Computed values

## vanadium tin platinum sulfide VSn2PtS8, ultrathin sheet, -1.6% biaxial strain in its plane
PBEsol results
net magnetization: 0.08 μB/atom